DFT results

r2SCAN run on monoclinic ordered Ge1.5Si1.5C [Cm, no. 8] finished: volume = 15 Å³/atom
PET-MAD-S 1.6 (machine-learned potential) run on Pb4HgS5 [R-3m] (remark: without LO-TO splitting) finished: highest optical phonon frequency at Γ = 246 1/cm
PBEsol run on monoclinic Ba2La2Ag2SeS5 [Cm, no. 8] finished: theoretical band gap = 1.1 eV
LDA run on tetragonal Co2AlSi [P4/mmm, no. 123] finished: magnetic moment per atom = 0.2 Bohr magnetons per atom
HISS run on orthorhombic MoGeSi [Imm2, no. 44], lattice fixed to that of TiGeSi finished: theoretical band gap = 0.0 eV
PBEsol run on monoclinic Bi2Ti4O11 [C2/m, no. 12] finished: theoretical band gap = 2.1 eV [experiment: Bi2Ti4O11 (monoclinic, C2/c): optical gap = 3.24 eV (powder, UV-Vis diffuse reflectance)]
LDA run on tetragonal RbHCl2 [I4/mcm, no. 140] finished: elastic stiffness constant C44 = 9.29 GPa, ω_max(Γ) of the simulation cell = 1179 1/cm, Poisson's ratio (Hill) = 0.297, aggregate compressional wave velocity V_P = 3.477 km/s, transverse sound velocity v_t of the polycrystalline aggregate = 1.869 km/s, θ_D from the mean sound velocity = 216.2 K
rVV10 run on monoclinic As4Se3SBr4 [Cm, no. 8] finished: effective mass of electrons = 0.23 m0